We ran r2SCAN+rVV10 on Cs2Sc2HfSe6 (cesium scandium hafnium selenide) (space group C2/m, monoclinic) and found that its closest Hf–Se contact distance is 2.68 Å, its closest Sc–Se contact distance is 2.71 Å and its closest Cs–Se contact distance is 3.53 Å.